{"formula": "GaGe2Sb", "sg": "R3m", "xc": "r2SCAN+rVV10", "density [g/cc]": 5.47, "E_hull (compound itself excluded from the hull) [meV atom⁻¹]": 61, "cohesive energy (E_coh) [eV/atom]": 3.53, "Fermi-level density of states [per eV per atom]": 0.02}